1. ordered Hf$_{0.75}$Zr$_{0.25}$O$_2$ (P$\bar{1}$): r²SCAN formation energy from the elements -3.77 eV per atom
2. Cs2MgP2O6 (R-3m): evGW0 computed E$_{gap}$ 8.14 eV
3. CsCl-type CoSc: r²SCAN shear modulus of elasticity 67 GPa, Young modulus 165 GPa
4. YWC2 (Pnma): r²SCAN width of the photon-energy range with indefinite permittivity 0.00 eV, C* value in CIELAB colour space 3, CIELAB lightness 74, a* (CIE 1976 L*a*b*) 1, b* 3, lowest plasma energy ħω_p over all polarisations 2.40 eV
5. AlCoFeSi (F$\bar{4}$3m): GGA-PBEsol shear modulus of elasticity 138 GPa, Young modulus 347 GPa
6. Sb$_2$Zn (Pna2$_1$): strained cells' levels (r²SCAN, without spin-orbit coupling) electron DP constant 1.6 eV
7. ordered Li$_2$HfW$_{0.125}$Mo$_{0.875}$O$_6$ (R3): r²SCAN+U theoretical density 6.19 g/cc, formation energy with respect to competing phases 82 meV per atom
8. BeCaGe (P6$_3$/mmc): r²SCAN theoretical density 3.48 g/cc, formation energy with respect to competing phases 7 meV per atom, cohesive energy 3.76 eV per atom, DOS(E$_F$) 0.19 per eV per atom
9. Lu7Mn9Te32 (P4mm): r²SCAN+rVV10 magnetic moment per atom 0.10 μ_B/atom
10. CaFeO$_4$Y (Cmc2$_1$), gap: G0W0, wavelength: 193, thickness: 500: an independent-particle absorption spectrum (r²SCAN+U, shifted to G0W0's gap) computed offset of the absorption edge above E$_g$ 0.22 eV, 193 nm refractive index 2.26, 193 nm birefringence 0.420
11. AcAsOZn (P4/nmm): HSE formation energy from the elements -1.98 eV per atom
12. Mg$_2$MnNb$_2$O$_8$ (C2/c): r²SCAN+U theoretical density 4.68 g/cc, formation energy with respect to competing phases 4 meV per atom
13. Ag4AsSe4Cl (I-4): r²SCAN theoretical density 5.81 g/cc, formation energy with respect to competing phases 5 meV per atom, cohesive energy 2.80 eV per atom
14. KNi2CoO6 (C2/m): r²SCAN+U volume 12.8 A^3/atom
15. GeMn$_3$O$_8$ (C2/m): r²SCAN r2SCAN BTE mean free path Λ$_{50}$ at 50% thermal conductivity accumulation at 300 K 91.6 nm, four-phonon contribution to the total scattering rate of heat-carrying phonons at 300 K (BTE, r2SCAN) 3.1 %
16. CoO$_8$SnTa$_2$ (Immm): r²SCAN+U frequency of the lowest-lying optic mode at the zone centre 38 1/cm
17. Li4ZnGa2 (Cmcm): r²SCAN K$_0$ 42 GPa
18. AlCuMg$_2$S$_4$ (Pmn2$_1$): r²SCAN (remark: without LO-TO splitting) ω$_{max}$(Γ) 449 1/cm
19. PtS$_4$Sn (R$\bar{3}$m): r²SCAN+rVV10 computed smallest direct gap 1.82 eV
20. La$_6$Ni$_6$P$_{16}$S (I$\bar{4}$3m), (411) surface, NSP calculation: r²SCAN specific surface energy 1.21 J m⁻²
21. ZnAl2Te4 (I-42m), gap: G0W0, wavelength: 193, thickness: 500: r²SCAN with independent particles and G0W0's gap, where absorption reaches 1 per μm photon energy at which the absorption coefficient reaches 1 μm⁻¹ 2.93 eV
22. CaMg2Bi2 (P-3m1): G0W0 with spin-orbit coupling computed E$_{gap}$ 0.94 eV
23. ClF$_8$P (C2/c): r²SCAN+rVV10 K$_0$ 15 GPa
24. HNi$_2$ (Pnnm): r²SCAN, for the best-conducting or the mean polarisation (remark: above a zero of ε1 at 4.42 eV that is too damped to count) lowest plasmon energy (best-conducting or mean polarization) 16.85 eV